Relaxed structures from a DFT study of these cases, among others:
- the reaction HF(g) → HF(surface, split or whole) on Si0.5Ge0.5(100)-(2×1), with one H on each dimer atom, after adsorbing 0.8 HF per nm²
- the removal of one surface atom as SiHF(g) on Si0.5Ge0.5(100)-(2×1), with one H on each dimer atom, after adsorbing 0.8 HF per nm²
- the removal of one surface atom as GeH2(g) on Si0.5Ge0.5(100)-(2×1), with one H on each dimer atom, after adsorbing 0.8 HF per nm²
- the removal of one surface atom as SiH(g) on Si0.5Ge0.5(100)-(2×1), with one H on each dimer atom
- the removal of one surface atom as GeH(g) on Si0.5Ge0.5(100)-(2×1), with one H on each dimer atom
- the reaction HF(g) → HF(surface, split or whole) on Si0.5Ge0.5(100)-(2×1), with one H on each dimer atom, after adsorbing 1.6 HF per nm²
- the removal of one surface atom as SiF2(g) on Si0.5Ge0.5(100)-(2×1), with one H on each dimer atom, after adsorbing 1.6 HF per nm²
- the removal of one surface atom as GeH2(g) on Si0.5Ge0.5(100)-(2×1), with one H on each dimer atom, after adsorbing 1.6 HF per nm²

They can include metastable forms and reference structures, such as a clean host or a free molecule. Learned potentials proposed many of the starting structures, and made any amorphous part.

The surface at one coverage (FGe28H25Si28), relaxed in r2SCAN+rVV10 with the first 32 atoms held:
82
Lattice="11.0667 0 0 0 11.0667 0 0 0 30" pbc="T T F"
H 3.598 0.842 2.015
H 9.121 0.841 2.006
H 4.704 1.916 2.021
H 10.257 1.954 2.036
H 0.807 3.582 2.037
H 6.372 3.599 2.017
H 1.93 4.685 2.029
H 7.483 4.721 2.046
H 9.133 6.326 2.044
H 3.584 6.371 2
H 4.724 7.489 2.036
H 10.237 7.505 2.044
H 0.831 9.102 2.049
H 6.342 9.119 2.042
H 1.928 10.234 2.017
H 7.467 10.225 2.018
Ge 2.767 0 2.959
Ge 8.3 0 2.959
Si 0 2.767 2.959
Ge 5.533 2.767 2.959
Ge 2.767 5.533 2.959
Si 8.3 5.533 2.959
Si 0 8.3 2.959
Si 5.533 8.3 2.959
Si 1.383 1.383 4.343
Ge 6.917 1.383 4.343
Si 4.15 4.15 4.343
Ge 9.683 4.15 4.343
Si 1.383 6.917 4.343
Si 6.917 6.917 4.343
Ge 4.15 9.683 4.343
Ge 9.683 9.683 4.343
Si 2.731 2.787 5.676
Si 0.045 5.529 5.702
Ge 5.533 5.534 5.719
Ge 2.758 8.274 5.742
Si 8.279 8.296 5.687
Si 5.533 11.053 5.714
Ge 11.06 0.05 5.76
Ge 8.331 2.743 5.784
Ge 4.097 1.359 7.03
Ge 9.693 6.926 7.03
Si 1.397 9.705 7.046
Si 1.365 4.125 7.093
Si 6.934 4.167 7.056
Ge 6.909 9.667 7.122
Si 9.71 1.403 7.229
Ge 4.165 6.916 7.224
Ge 5.533 2.777 8.362
Si 8.285 5.548 8.355
Ge 0.035 8.369 8.423
Si 2.73 11.009 8.415
Si 0.037 2.795 8.549
Ge 2.715 5.462 8.578
Si 5.574 8.317 8.602
Ge 8.304 11.058 8.601
Si 1.434 1.331 9.815
Si 6.991 6.842 9.833
Si 4.13 9.742 9.839
Ge 6.826 1.445 9.928
Ge 4.221 4.08 9.934
Ge 9.629 4.242 9.85
Ge 1.315 6.946 9.928
Si 9.732 9.633 9.905
Si 4.995 0.459 11.109
Ge 3.257 2.185 11.139
Si 6.063 5.08 11.095
Si 10.525 6.052 11.134
Ge 8.793 7.783 11.118
Si 11.028 0.072 11.153
Ge 7.772 3.33 11.157
Ge 2.911 8.234 11.23
F 10.006 1.126 11.835
H 3.929 7.233 11.8
H 0.679 10.489 12.281
H 2.255 8.927 12.425
H 5.346 0.058 12.503
H 5.725 5.485 12.491
H 10.856 5.659 12.534
H 8.367 8.15 12.548
H 2.837 2.527 12.577
H 8.153 3.014 12.608

The surface at one coverage (F2Ge28H26Si28), relaxed in r2SCAN+rVV10 with the first 32 atoms held:
84
Lattice="11.0667 0 0 0 11.0667 0 0 0 30" pbc="T T F"
H 3.598 0.842 2.015
H 9.121 0.841 2.006
H 4.704 1.916 2.021
H 10.257 1.954 2.036
H 0.807 3.582 2.037
H 6.372 3.599 2.017
H 1.93 4.685 2.029
H 7.483 4.721 2.046
H 9.133 6.326 2.044
H 3.584 6.371 2
H 4.724 7.489 2.036
H 10.237 7.505 2.044
H 0.831 9.102 2.049
H 6.342 9.119 2.042
H 1.928 10.234 2.017
H 7.467 10.225 2.018
Ge 2.767 0 2.959
Ge 8.3 0 2.959
Si 0 2.767 2.959
Ge 5.533 2.767 2.959
Ge 2.767 5.533 2.959
Si 8.3 5.533 2.959
Si 0 8.3 2.959
Si 5.533 8.3 2.959
Si 1.383 1.383 4.343
Ge 6.917 1.383 4.343
Si 4.15 4.15 4.343
Ge 9.683 4.15 4.343
Si 1.383 6.917 4.343
Si 6.917 6.917 4.343
Ge 4.15 9.683 4.343
Ge 9.683 9.683 4.343
Si 2.73 2.788 5.68
Si 0.045 5.529 5.703
Ge 5.539 5.517 5.717
Ge 2.747 8.3 5.748
Si 8.281 8.293 5.687
Si 5.533 11.049 5.719
Ge 0.013 0.043 5.762
Ge 8.309 2.749 5.784
Ge 4.089 1.349 7.04
Ge 9.696 6.927 7.035
Si 1.367 4.129 7.095
Si 6.904 4.142 7.1
Si 1.421 9.736 7.107
Ge 6.913 9.661 7.123
Si 9.706 1.401 7.181
Ge 4.166 6.917 7.176
Ge 5.488 2.733 8.432
Si 8.278 5.543 8.359
Ge 0.036 8.374 8.439
Si 0.005 2.785 8.508
Ge 2.739 5.487 8.548
Si 2.757 11.064 8.511
Si 5.575 8.275 8.571
Ge 8.344 11.05 8.566
Si 1.359 1.377 9.847
Ge 9.636 4.239 9.836
Si 6.997 6.835 9.845
Si 4.146 9.669 9.841
Ge 6.895 1.429 9.921
Ge 1.325 6.936 9.92
Si 9.734 9.635 9.921
Ge 4.194 4.113 9.958
Si 6.065 5.077 11.114
Si 10.533 6.046 11.12
Ge 8.806 7.773 11.126
Si 10.963 0.112 11.191
Ge 7.79 3.334 11.159
Si 5.594 10.951 11.159
Ge 2.549 2.89 11.267
Ge 2.91 8.196 11.258
H 1.516 3.958 11.666
H 9.99 1.069 11.797
H 3.913 7.19 11.842
F 6.606 9.937 11.882
H 0.645 10.543 12.308
F 4.827 0.584 12.374
H 2.257 8.925 12.431
H 5.747 5.475 12.515
H 10.852 5.651 12.523
H 3.064 2.264 12.556
H 8.193 2.991 12.601
H 8.416 8.089 12.572

The surface at one coverage (F3Ge28H27Si28), relaxed in r2SCAN+rVV10 with the first 32 atoms held:
86
Lattice="11.0667 0 0 0 11.0667 0 0 0 30" pbc="T T F"
H 3.598 0.842 2.015
H 9.121 0.841 2.006
H 4.704 1.916 2.021
H 10.257 1.954 2.036
H 0.807 3.582 2.037
H 6.372 3.599 2.017
H 1.93 4.685 2.029
H 7.483 4.721 2.046
H 9.133 6.326 2.044
H 3.584 6.371 2
H 4.724 7.489 2.036
H 10.237 7.505 2.044
H 0.831 9.102 2.049
H 6.342 9.119 2.042
H 1.928 10.234 2.017
H 7.467 10.225 2.018
Ge 2.767 0 2.959
Ge 8.3 0 2.959
Si 0 2.767 2.959
Ge 5.533 2.767 2.959
Ge 2.767 5.533 2.959
Si 8.3 5.533 2.959
Si 0 8.3 2.959
Si 5.533 8.3 2.959
Si 1.383 1.383 4.343
Ge 6.917 1.383 4.343
Si 4.15 4.15 4.343
Ge 9.683 4.15 4.343
Si 1.383 6.917 4.343
Si 6.917 6.917 4.343
Ge 4.15 9.683 4.343
Ge 9.683 9.683 4.343
Si 2.729 2.791 5.671
Si 0.047 5.529 5.705
Ge 5.551 5.529 5.718
Ge 2.723 8.291 5.75
Si 8.275 8.299 5.691
Si 5.537 11.049 5.713
Ge 0.004 0.025 5.766
Ge 8.331 2.754 5.786
Ge 4.09 1.354 7.014
Ge 9.698 6.933 7.032
Si 1.375 4.131 7.094
Si 6.964 4.189 7.091
Si 1.354 9.675 7.126
Ge 6.909 9.668 7.136
Si 9.723 1.399 7.194
Ge 4.157 6.922 7.168
Ge 5.531 2.78 8.34
Si 8.322 5.59 8.414
Si 2.73 11.02 8.424
Si 0.043 2.774 8.518
Ge 11.036 8.318 8.536
Ge 8.33 0.013 8.578
Ge 2.756 5.479 8.551
Si 5.525 8.302 8.572
Si 1.494 1.399 9.81
Ge 9.676 4.218 9.84
Si 6.915 6.841 9.829
Si 4.125 9.749 9.843
Ge 6.819 1.433 9.884
Ge 4.236 4.079 9.922
Ge 1.367 6.904 9.95
Si 9.603 9.606 9.953
H 0.645 0.608 10.737
H 10.416 10.37 10.931
Si 5.01 0.466 11.106
Ge 3.299 2.209 11.143
Ge 7.777 3.316 11.107
Si 6.054 5.063 11.1
Ge 8.096 8.32 11.245
Si 0.081 5.414 11.284
Ge 2.789 8.374 11.259
H 7.06 9.283 11.844
H 1.012 4.413 11.88
H 3.707 7.534 12.158
H 1.909 9.238 12.172
H 10.432 6.098 12.39
H 8.791 7.618 12.41
H 5.377 0.083 12.499
H 5.729 5.451 12.503
H 2.878 2.556 12.576
F 9.277 1.268 13.14
Si 8.447 2.613 13.242
F 9.379 3.66 13.976
F 7.23 2.323 14.208

The surface at one coverage (F4Ge28H28Si28), relaxed in r2SCAN+rVV10 with the first 32 atoms held:
88
Lattice="11.0667 0 0 0 11.0667 0 0 0 30" pbc="T T F"
H 3.598 0.842 2.015
H 9.121 0.841 2.006
H 4.704 1.916 2.021
H 10.257 1.954 2.036
H 0.807 3.582 2.037
H 6.372 3.599 2.017
H 1.93 4.685 2.029
H 7.483 4.721 2.046
H 9.133 6.326 2.044
H 3.584 6.371 2
H 4.724 7.489 2.036
H 10.237 7.505 2.044
H 0.831 9.102 2.049
H 6.342 9.119 2.042
H 1.928 10.234 2.017
H 7.467 10.225 2.018
Ge 2.767 0 2.959
Ge 8.3 0 2.959
Si 0 2.767 2.959
Ge 5.533 2.767 2.959
Ge 2.767 5.533 2.959
Si 8.3 5.533 2.959
Si 0 8.3 2.959
Si 5.533 8.3 2.959
Si 1.383 1.383 4.343
Ge 6.917 1.383 4.343
Si 4.15 4.15 4.343
Ge 9.683 4.15 4.343
Si 1.383 6.917 4.343
Si 6.917 6.917 4.343
Ge 4.15 9.683 4.343
Ge 9.683 9.683 4.343
Si 5.532 0 5.704
Si 2.748 2.792 5.673
Si 0.027 5.539 5.703
Ge 5.548 5.531 5.723
Ge 2.725 8.287 5.747
Si 8.275 8.28 5.695
Ge 0.006 0.024 5.76
Ge 8.334 2.752 5.786
Ge 4.137 1.392 7.046
Si 1.376 4.148 7.054
Si 6.968 4.189 7.092
Ge 9.663 6.899 7.08
Si 1.361 9.678 7.117
Ge 6.89 9.663 7.09
Si 9.727 1.395 7.187
Ge 4.149 6.919 7.177
Ge 5.589 2.819 8.42
Si 2.76 11.028 8.392
Si 0.089 2.774 8.469
Ge 2.733 5.466 8.544
Si 8.285 5.531 8.493
Si 5.524 8.321 8.549
Ge 11.028 8.317 8.521
Ge 8.31 11.047 8.522
Si 1.517 1.393 9.765
Ge 9.737 4.151 9.842
Si 6.874 6.871 9.833
Si 4.123 9.756 9.835
Ge 6.863 1.375 9.898
Ge 4.194 4.082 9.939
Si 9.581 9.606 9.917
Ge 1.369 6.934 9.951
H 0.614 0.578 10.605
H 10.37 10.422 10.871
Si 5.013 0.46 11.102
Ge 3.287 2.187 11.155
Si 5.39 5.69 11.198
Ge 8.079 8.343 11.234
Ge 2.532 8.649 11.227
Ge 8.325 2.758 11.255
Si 0.074 5.443 11.263
H 1.451 9.688 11.56
H 4.391 6.686 11.657
H 7.051 9.308 11.835
F 1.096 4.406 11.961
H 7.458 3.723 12.071
H 6.034 5.148 12.422
H 10.392 6.08 12.376
H 8.78 7.633 12.39
H 5.372 0.06 12.493
H 2.879 2.496 12.594
H 3.095 8.164 12.562
F 10.984 1.48 12.861
Si 9.412 1.572 12.986
F 8.881 0.085 13.112
F 9.119 2.271 14.372

The surface at one coverage (F4Ge28H28Si28), relaxed in r2SCAN+rVV10 with the first 32 atoms held:
88
Lattice="11.0667 0 0 0 11.0667 0 0 0 30" pbc="T T F"
H 3.598 0.842 2.015
H 9.121 0.841 2.006
H 4.704 1.916 2.021
H 10.257 1.954 2.036
H 0.807 3.582 2.037
H 6.372 3.599 2.017
H 1.93 4.685 2.029
H 7.483 4.721 2.046
H 9.133 6.326 2.044
H 3.584 6.371 2
H 4.724 7.489 2.036
H 10.237 7.505 2.044
H 0.831 9.102 2.049
H 6.342 9.119 2.042
H 1.928 10.234 2.017
H 7.467 10.225 2.018
Ge 2.767 0 2.959
Ge 8.3 0 2.959
Si 0 2.767 2.959
Ge 5.533 2.767 2.959
Ge 2.767 5.533 2.959
Si 8.3 5.533 2.959
Si 0 8.3 2.959
Si 5.533 8.3 2.959
Si 1.383 1.383 4.343
Ge 6.917 1.383 4.343
Si 4.15 4.15 4.343
Ge 9.683 4.15 4.343
Si 1.383 6.917 4.343
Si 6.917 6.917 4.343
Ge 4.15 9.683 4.343
Ge 9.683 9.683 4.343
Si 5.532 0 5.706
Si 2.751 2.786 5.676
Si 0.033 5.531 5.703
Ge 5.548 5.532 5.722
Ge 2.721 8.292 5.744
Si 8.281 8.275 5.693
Ge 0.001 0.031 5.764
Ge 8.335 2.753 5.79
Ge 4.135 1.386 7.059
Si 1.374 4.134 7.06
Si 6.965 4.191 7.094
Ge 9.669 6.89 7.076
Si 1.357 9.683 7.115
Ge 6.903 9.665 7.081
Si 9.725 1.401 7.202
Ge 4.146 6.923 7.168
Ge 5.585 2.825 8.426
Si 2.736 11.039 8.41
Si 0.072 2.791 8.498
Ge 2.726 5.473 8.53
Si 8.27 5.549 8.493
Si 5.508 8.349 8.527
Ge 11.029 8.316 8.511
Ge 8.306 11.048 8.533
Si 1.508 1.408 9.803
Si 6.854 6.915 9.808
Si 4.122 9.772 9.827
Ge 6.862 1.388 9.914
Ge 4.178 4.1 9.929
Ge 9.7 4.177 9.872
Ge 1.367 6.928 9.936
Si 9.596 9.6 9.916
H 0.644 0.595 10.694
H 10.423 10.374 10.873
Si 5.014 0.465 11.113
Ge 3.302 2.204 11.164
Ge 8.559 2.51 11.245
Si 5.655 5.459 11.172
Ge 8.101 8.327 11.231
Ge 2.678 8.506 11.237
Si 0.082 5.447 11.271
H 9.628 1.429 11.49
H 6.699 4.538 11.693
F 1.108 4.383 11.922
H 7.117 9.301 11.893
H 1.675 9.473 11.883
H 5.029 6.13 12.341
H 8.808 7.559 12.347
H 10.453 6.085 12.416
H 3.441 7.82 12.371
H 5.362 0.049 12.501
H 2.902 2.515 12.605
Si 7.895 3.12 13.425
F 6.35 2.885 13.681
F 8.215 4.62 13.814
F 8.654 2.222 14.481

The surface at one coverage (F6Ge28H30Si28), relaxed in r2SCAN+rVV10 with the first 32 atoms held:
92
Lattice="11.0667 0 0 0 11.0667 0 0 0 30" pbc="T T F"
H 3.598 0.842 2.015
H 9.121 0.841 2.006
H 4.704 1.916 2.021
H 10.257 1.954 2.036
H 0.807 3.582 2.037
H 6.372 3.599 2.017
H 1.93 4.685 2.029
H 7.483 4.721 2.046
H 9.133 6.326 2.044
H 3.584 6.371 2
H 4.724 7.489 2.036
H 10.237 7.505 2.044
H 0.831 9.102 2.049
H 6.342 9.119 2.042
H 1.928 10.234 2.017
H 7.467 10.225 2.018
Ge 2.767 0 2.959
Ge 8.3 0 2.959
Si 0 2.767 2.959
Ge 5.533 2.767 2.959
Ge 2.767 5.533 2.959
Si 8.3 5.533 2.959
Si 0 8.3 2.959
Si 5.533 8.3 2.959
Si 1.383 1.383 4.343
Ge 6.917 1.383 4.343
Si 4.15 4.15 4.343
Ge 9.683 4.15 4.343
Si 1.383 6.917 4.343
Si 6.917 6.917 4.343
Ge 4.15 9.683 4.343
Ge 9.683 9.683 4.343
Si 2.748 2.788 5.686
Ge 5.557 5.492 5.72
Si 0.024 5.558 5.707
Ge 2.704 8.313 5.747
Si 8.293 8.259 5.688
Si 5.526 11.065 5.702
Ge 0.045 0.017 5.764
Ge 8.296 2.783 5.774
Si 1.372 4.167 7.039
Ge 6.886 9.626 7.038
Ge 4.137 1.38 7.075
Si 9.724 1.423 7.082
Ge 4.112 6.876 7.09
Ge 9.674 6.91 7.132
Si 6.928 4.16 7.178
Si 1.405 9.713 7.202
Ge 8.322 0.008 8.352
Si 11.042 2.86 8.379
Si 5.519 8.208 8.425
Ge 5.529 2.754 8.54
Ge 2.709 5.505 8.52
Si 8.274 5.533 8.542
Si 2.918 10.981 8.515
Ge 11.034 8.373 8.59
H 0.854 2.053 9.263
H 2.155 0.713 9.509
Si 6.862 6.911 9.821
Si 4.294 9.597 9.829
Ge 6.937 1.273 9.887
Ge 9.625 4.056 9.864
Ge 4.141 4.163 9.943
Si 9.615 9.826 9.889
Ge 1.421 6.995 9.958
H 3.248 3.267 10.813
H 10.468 4.878 10.84
H 0.601 6.181 10.96
Ge 7.805 8.762 11.034
Si 6.053 10.483 11.089
Ge 8.707 2.243 11.195
Si 5.655 5.474 11.238
H 0.615 0.892 11.264
Ge 2.751 8.521 11.259
Si 10.288 0.42 11.434
H 1.795 9.597 11.793
H 6.641 4.545 11.853
H 4.965 6.221 12.321
H 3.409 7.848 12.463
F 2.771 1.324 12.585
H 8.253 2.745 12.571
H 10.144 10.941 12.814
F 10.062 7.577 13.051
Si 8.548 8.031 13.139
F 4.556 2.996 13.257
Ge 5.606 10.966 13.372
Si 3.969 1.564 13.591
F 7.733 6.777 13.656
H 6.875 0.408 14.046
H 5.128 9.718 14.11
F 8.466 9.116 14.285
F 3.335 1.655 15.032

The surface at one coverage (F6Ge28H30Si28), relaxed in r2SCAN+rVV10 with the first 32 atoms held:
92
Lattice="11.0667 0 0 0 11.0667 0 0 0 30" pbc="T T F"
H 3.598 0.842 2.015
H 9.121 0.841 2.006
H 4.704 1.916 2.021
H 10.257 1.954 2.036
H 0.807 3.582 2.037
H 6.372 3.599 2.017
H 1.93 4.685 2.029
H 7.483 4.721 2.046
H 9.133 6.326 2.044
H 3.584 6.371 2
H 4.724 7.489 2.036
H 10.237 7.505 2.044
H 0.831 9.102 2.049
H 6.342 9.119 2.042
H 1.928 10.234 2.017
H 7.467 10.225 2.018
Ge 2.767 0 2.959
Ge 8.3 0 2.959
Si 0 2.767 2.959
Ge 5.533 2.767 2.959
Ge 2.767 5.533 2.959
Si 8.3 5.533 2.959
Si 0 8.3 2.959
Si 5.533 8.3 2.959
Si 1.383 1.383 4.343
Ge 6.917 1.383 4.343
Si 4.15 4.15 4.343
Ge 9.683 4.15 4.343
Si 1.383 6.917 4.343
Si 6.917 6.917 4.343
Ge 4.15 9.683 4.343
Ge 9.683 9.683 4.343
Si 2.75 2.783 5.674
Si 0.018 5.545 5.674
Ge 5.549 5.518 5.719
Si 8.286 8.277 5.689
Si 5.549 11.045 5.688
Ge 0.013 0.031 5.759
Ge 8.304 2.77 5.818
Ge 2.72 8.309 5.777
Ge 4.151 1.348 7.02
Si 1.349 4.157 7.009
Ge 9.677 6.897 7.064
Ge 6.916 9.662 7.082
Si 9.741 1.406 7.176
Si 6.895 4.179 7.166
Ge 4.158 6.895 7.165
Si 1.383 9.746 7.171
Si 2.802 0.025 8.502
Ge 8.333 0.002 8.503
Ge 5.501 2.744 8.5
Si 0.099 2.785 8.462
Ge 2.711 5.443 8.503
Si 8.309 5.522 8.477
Ge -0.001 8.312 8.495
Si 5.547 8.298 8.507
Si 1.86 1.827 9.757
Ge 3.611 3.588 9.825
Ge 9.722 4.119 9.827
Si 6.944 6.909 9.8
Si 4.186 9.701 9.828
Ge 6.897 1.356 9.928
Ge 1.403 6.919 9.91
Si 9.664 9.649 9.867
H 6.079 6.027 10.635
H 10.52 10.497 10.739
Si 5.237 0.218 11.18
Ge 10.916 5.662 11.247
Ge 2.781 8.4 11.237
Ge 8.051 8.502 11.181
H 4.175 1.249 11.289
Ge 8.326 2.764 11.268
H 6.962 9.574 11.377
H 9.842 6.68 11.642
Si 1.216 1.541 12.02
H 1.848 9.326 12.028
Si 4.122 4.194 12.084
H 9.194 1.865 12.156
H 7.537 3.711 12.174
H 3.62 7.607 12.244
H 0.389 0.344 12.279
H 4.802 5.49 12.262
H 0.48 2.753 12.438
H 0.4 5.069 12.535
H 5.598 10.865 12.557
F 5.03 3.104 12.798
F 2.76 4.281 12.902
F 2.505 1.408 12.963
Si 8.605 7.928 13.395
F 8.302 6.419 13.754
F 10.116 8.214 13.762
F 7.735 8.803 14.38

The surface at one coverage (F6Ge28H30Si28), relaxed in r2SCAN+rVV10 with the first 32 atoms held:
92
Lattice="11.0667 0 0 0 11.0667 0 0 0 30" pbc="T T F"
H 3.598 0.842 2.015
H 9.121 0.841 2.006
H 4.704 1.916 2.021
H 10.257 1.954 2.036
H 0.807 3.582 2.037
H 6.372 3.599 2.017
H 1.93 4.685 2.029
H 7.483 4.721 2.046
H 9.133 6.326 2.044
H 3.584 6.371 2
H 4.724 7.489 2.036
H 10.237 7.505 2.044
H 0.831 9.102 2.049
H 6.342 9.119 2.042
H 1.928 10.234 2.017
H 7.467 10.225 2.018
Ge 2.767 0 2.959
Ge 8.3 0 2.959
Si 0 2.767 2.959
Ge 5.533 2.767 2.959
Ge 2.767 5.533 2.959
Si 8.3 5.533 2.959
Si 0 8.3 2.959
Si 5.533 8.3 2.959
Si 1.383 1.383 4.343
Ge 6.917 1.383 4.343
Si 4.15 4.15 4.343
Ge 9.683 4.15 4.343
Si 1.383 6.917 4.343
Si 6.917 6.917 4.343
Ge 4.15 9.683 4.343
Ge 9.683 9.683 4.343
Si 2.752 2.789 5.668
Ge 5.555 5.516 5.729
Si 0.006 5.556 5.671
Si 8.283 8.278 5.696
Si 5.557 11.038 5.681
Ge 0.015 0.022 5.768
Ge 8.301 2.768 5.815
Ge 2.73 8.3 5.774
Ge 4.17 1.353 6.996
Si 1.343 4.175 6.988
Ge 9.668 6.899 7.083
Ge 6.912 9.661 7.095
Si 9.723 1.399 7.174
Si 6.908 4.177 7.178
Ge 4.169 6.902 7.179
Si 1.389 9.719 7.169
Si 0.07 2.81 8.419
Si 2.805 0.035 8.452
Ge 5.492 2.757 8.5
Ge 2.703 5.457 8.494
Si 8.28 5.55 8.51
Si 5.546 8.312 8.542
Ge 11.053 8.317 8.521
Ge 8.321 11.065 8.526
Si 1.845 1.836 9.65
Ge 3.57 3.567 9.773
Ge 9.745 4.174 9.833
Si 4.169 9.744 9.822
Ge 6.88 1.374 9.948
Ge 1.369 6.888 9.947
Si 6.929 6.933 9.863
Si 9.662 9.663 9.902
H 6.049 6.047 10.687
H 10.539 10.529 10.745
H 1.442 1.478 11.043
Si 5.297 0.159 11.245
Ge 8.54 2.593 11.238
Ge 2.632 8.548 11.201
Si 0.178 5.326 11.282
Ge 8.294 8.284 11.27
H 9.59 1.537 11.629
H 1.572 9.595 11.594
H 4.269 1.137 11.708
H 1.16 4.295 11.727
Ge 4.085 4.063 12.074
H 9.171 7.415 12.164
H 7.427 9.151 12.176
H 5.558 3.745 12.297
H 3.858 5.549 12.312
H 5.872 10.578 12.449
H 10.599 5.886 12.493
H 3.235 3.25 13.04
F 7.608 5.144 13.131
F 5.151 7.626 13.15
Si 8.108 3.652 13.298
Si 3.651 8.112 13.28
F 9.472 3.729 14.094
F 3.695 9.469 14.091
F 7.083 2.903 14.236
F 2.883 7.072 14.186
